{"formula": "In2GaAlO6", "sg": "P-6m2", "xc": "GW (G0W0 from PBEsol)", "theoretical band-gap energy [eV]": 3.5}
{"formula": "B6P", "sg": "R-3m", "case": "at 1.5 gigapascals", "xc": "PET-OMat-S (machine-learned potential)", "frequency of the lowest Γ-point optical mode (negative values denote imaginary frequencies) [1/cm]": 332.3}
{"formula": "TiO2", "sg": "P3221", "case": "+1.6% biaxial strain in the (0001) plane, other dimensions held", "measured": "unstrained TiO2 (rutile, P42/mnm): highest zone-centre phonon = 826 cm⁻¹ (Raman-active B2g mode)", "xc": "Buckingham (force field)", "remark": "without LO-TO splitting", "ω_max(Γ) [1/cm]": 876}
{"formula": "CoZn", "sg": "P6/mmm", "case": "ferromagnetic", "xc": "WC", "net magnetization [μB/atom]": 0.6}